Compound; Symmetry; System; Method; V/N [Å³ per atom]
NbMoS4; P-6m2; -; PBE+D3(BJ); 18.0
ordered Sc₀.₇₅In₀.₂₅N; C2/m, #12; at 3 GPa; SevenNet-l3i5 (machine-learned potential); 11.7